[r2SCAN+rVV10] MnPt8 (I4/mmm, No. 139): formation energy = -0.3 eV per atom